Computed values

formula & space group & case & method & remark & result \\
\hline
gaseous W(CO)2⁺ & - & quartet, cation of: dicarbonyltungsten & PBE0-D3(BJ)//ωB97X-D3(BJ) & the doublet is spin-contaminated, so the true gap may differ much; a ground state's spin is unsure & electronic energy difference E(doublet) − E(quartet) 0.60 eV \\
HfO2 in non-crystalline form & - & reaction Hf-O + NH3 → Hf-NH2 + H-O of one molecule with one Hf-O bond, scission of a representative 2.04 Å bond, with 6 O around the attacked hafnium and 3 Hf around the leaving oxygen, whose other bonds lie 103° and 140° from it & r2SCAN+rVV10 & a learned potential made the glass; other bonds change too; the attacked bond doesn't fully break; counted from a lower form of the glass & ZPE correction to the TS energy (relative to the gas-phase molecule and the empty glass) -0.01 eV; zero-point energy correction to the reaction energy (relative to the free gas and the empty glass) 0.12 eV \\
the gas-phase dissociative electron attachment e⁻ + TaCl5(CO) → TaCl4(CO)⁻ + Cl & - & - & B2GP-PLYP-D3(BJ)//ωB97X-D3(BJ) & not checked against measurements & Eth (thermochemical, 0 K) 0.89 eV \\
zinc blende gallium(III) antimonide & F-43m & substitutional Ru impurity at the Ga site (Ru_Ga) & DD-RSH-CAM & an unsure finite-size correction; a charge may not be stable; not converged with the cell's size & zero-phonon line energy E_ZPL for capture of a hole by the defect with charge -1 0.78 eV; reorganization energy for hole capture by the q = -1 defect 0.31 eV; average phonon energy for hole capture in charge state -1 15 meV; lower bound on the electron–phonon coupling strength (Huang–Rhys S) for hole capture at defect charge -1 20.8; classical hole capture barrier (q = -1) 0.17 eV; peak photon energy emitted if hole capture by the -1 charge state is radiative 0.46 eV \\
InGaZnO4 in a low-density amorphous state at 4.75 g/cm³ & - & O atom (bonded to 2 Ga and 1 Zn at 1.83 to 2.01 Å), undefected host, quenched structure no. 6 & HSE06 on r2SCAN geometries & such values missed their lab check; a learned potential made the glass & oxygen-17 quadrupolar coupling C_Q 6.01 MHz \\
O vacancy in amorphous In–Ga–O with a cation ratio In:Ga of 2:1 & - & averaged over samples & HISS & a learned potential made the glass; not checked against measurements & Em (long-range, from the deepest site), q = +2 1.56 eV \\
SnO2 (P42/mnm) with Br on 3.12% of the O sites (1.7×10²¹ cm⁻³) & - & periodic array of neutral dopants, at the undoped r2SCAN lattice, site symmetry m, no spin-orbit coupling & HSE06 on r2SCAN geometries & not checked against measurements; another form is close in energy, and other methods may prefer it & impurity potential seen by electrons 1.90 eV from EC at a crystal momentum transfer of 0.82 Å⁻¹ (rms matrix element × V_cell) 37 eV Å³ \\
gaseous WOF2 & - & name: difluorooxotungsten & r2SCAN-D4//ωB97X-D3(BJ) & - & ΔE_elec(triplet − singlet) 0.13 eV \\
amorphous oxide of In and Zn in the atomic ratio 1:3 & - & O atom (bonded to 2 In and 2 Zn at 2.07 to 2.15 Å), undefected host, quenched structure no. 2 & r2SCAN with semicore states & such values missed their lab check; a learned potential made the glass & oxygen-17 quadrupolar coupling C_Q 3.57 MHz \\
alpha-quartz SiO2 & P3221 & interstitial Cu, charge +2, spin 1/2, about C1 symmetry, nucleus: O with 2 Si at 1.63 to 1.66 Å, 2.44 Å from the atom with the most spin & HSE06 & - & isotropic hyperfine parameter a for ¹⁷O -9.12 MHz; axial component of the ¹⁷O hyperfine tensor, (A∥ − A_iso)/2 -2.58 MHz; quadrupolar coupling constant χ of oxygen-17 -4.80 MHz; asymmetry parameter of the electric-field-gradient (EFG) tensor 0.88; Voronoi spin population of the atom 0.011 electrons; atomic s spin population ρs (PAW sphere) 0.001 electrons \\
bare Cu(111) & - & ordered monolayer of the alkyne C14H26 (R-C≡CH → RCC* + ½ H2, R = dodecyl), 3.64 molecules per nm², 1 per cell & rev-vdW-DF2 & not checked against measurements & reaction energy per molecule relative to the uncoated surface and gas-phase molecules (negative = favorable) -1.65 eV; area-normalized reaction energy with respect to the uncoated substrate and the vapor (negative values favorable) -6.0 eV/nm²; work function of the surface without the monolayer 5.07 eV \\
wurtzite AlN with Zn on 16.7% of the cation sites and Ti on 16.7% of the cation sites & - & stress-free, one quasi-random Al32Zn8Ti8N48 cell, single domain & r2SCAN & the same calculation in r2SCAN+rVV10 missed its lab check & piezoelectric coefficient d33 7.5 pm/V; piezoelectric coefficient d31 -2.9 pm/V; piezoelectric coefficient d15 -2.2 pm/V; d33,f (clamped film, along c) 5.15 pm/V \\
monoclinic (P21/c) ZrO2 with Y on 6.25% of the cation sites and compensating vacancies on 1.56% of the O sites & - & clamped to the polar phase's (001) plane at +3% biaxial strain, in its own lowest orientation, one quasi-random Zr30Y2O63 cell & r2SCAN+rVV10 & - & mass density 5.645 g/cc; effective polar-mode frequency 337 cm^-1 \\
wurtzite-type Al0.83Sc0.17N with charge-balanced vacancy concentrations of 2.08% on the cation sublattice and 2.08% on the N sublattice & - & fully relaxed, single Al39Sc8N47 SQS, single domain & r2SCAN+rVV10 & - & e33 (clamped-ion) -0.43 C/m²; internal-relaxation part of the piezoelectric stress coefficient e33 2.50 C/m²; elastic stiffness coefficient C33, clamped-ion contribution 397 GPa \\
I-loss channel forming ZrCl⁻ in DEA to gaseous ZrClI & - & - & r2SCAN-D4//ωB97X-D3(BJ) & not checked against measurements & Eth (thermochemical, 0 K) 2.93 eV \\
gaseous SiHFI2 & - & name: fluorodiiodosilane & CCSD(T)//ωB97X-D3(BJ) & - & vertical ionization energy 9.80 eV; adiabatic ionization potential 9.56 eV \\
Si(111):H (1 H per top Si) & - & etch step (*Si)GeBr3 + HF(g) + H2O(g) → *SiH + GeBr3F(g) + H2O(g) (HF breaking the last Ge-Si back bond, with H2O as the proton's relay), supercell cross-section 1.15 nm² & HSE06-D3(BJ)//r2SCAN+rVV10 with a ωB97M-V cluster correction & r2SCAN+rVV10 missed its lab check on barriers & Ea (from the adsorbed state) 3.13 eV; ΔE‡ measured from the separated reactants 2.39 eV; reverse barrier height measured from the adsorbed product state 2.55 eV \\
V_As centre in the near-interface region of Al2O3 on cation-terminated In0.5Ga0.5As(001) & - & 4.8 Å in from the Al2O3-covered, cation-terminated bottom (001) surface of In0.5Ga0.5As, interface 2, site coordinated to 2 Ga and 2 In & HSE06 & one site in one model; one charge is only metastable; this method missed its lab check & ε(+3/+1) − E_VBM, In0.5Ga0.5As -0.16 eV; EC − Et (+3/+1, In0.5Ga0.5As) 0.68 eV; (+3/+1) charge transition level above the VBM of amorphous Al2O3 1.74 eV; separation between the amorphous Al2O3 conduction-band edge and the +3/+1 trap level, EC − Et 3.69 eV; ε(+2/+1) − E_VBM, In0.5Ga0.5As -0.47 eV; EC − Et (+2/+1, In0.5Ga0.5As) 0.99 eV \\
Mo5Si3 & I4/mcm & Mo vacancy, the 4b Mo site & r2SCAN + defect scattering theory & not checked against measurements & Δρ0,avg/c in the dilute limit 42.3 μΩ cm per at.%; specific residual resistivity along the a axis (dilute limit) 40.0 μΩ cm per at.%; Δρ0,c per at.% in the dilute limit 46.8 μΩ cm per at.% \\
single gas-phase pair of neutral Ti and I atoms & - & head-on approach along the lowest potential curve found, at the stated c.m. energy & scalar-relativistic Hartree-Fock & not checked against measurements & apsis of the collision at 1 eV 2.092 Å; apsis of the collision at 3 eV 1.986 Å; apsis of the collision at 10 eV 1.771 Å; apsis of the collision at 30 eV 1.492 Å; apsis of the collision at 100 eV 1.159 Å; apsis of the collision at 300 eV 0.879 Å \\
1,5-cyclooctadiene adsorbed as an adlayer on Pt(111) & - & 1.69 nm² cell, cod: 1,5-cyclooctadiene & optB88-vdW//rev-vdW-DF2 & not checked against measurements; a forced packing, past saturation & mean adsorption energy per adsorbate at 3.5 per nm² (negative values mean binding) -1.58 eV; mean adsorption energy per adsorbate at 4.1 per nm² (negative values mean binding) -0.89 eV \\
L12 LaSn3 & Pm-3m & (001) top surface, current in that plane and perpendicular to [100], single crystal with fully diffuse surfaces & r2SCAN + a Boltzmann size-effect model & not checked against measurements; its bulk resistivity comes from a calculation that missed its lab check; the lattice has imaginary phonons at 295 K in one or more functionals & film resistivity ρ at t = 5 nm, T = 295 K 37.0 μΩ·cm; film resistivity ρ at t = 10 nm, T = 295 K 31.7 μΩ·cm; film resistivity ρ at t = 20 nm, T = 295 K 29.1 μΩ·cm \\
CH3N(C)CH2CH2N(CH3)CH3 adsorbed on Al/Ni-terminated NiAl(110) & - & - & RPBE//rev-vdW-DF2 & the same calculation in rev-vdW-DF2 missed its lab check & reaction energy to form it from the gases CH4, NH3 and H2 8.57 eV \\
perovskite-phase SrTiO3 with Ba occupying 6 of the Sr sites in 8 formula units & - & stress-free SQS, one configuration, sp. gr. Cm, pseudocubic c ≥ b ≥ a & LDA & the same calculation in PBEsol on the r2SCAN+rVV10 structure missed its lab check & a-axis high-frequency permittivity ε∞ 6.40; optical dielectric constant along the b axis 6.31; optical dielectric constant along the c axis 6.31 \\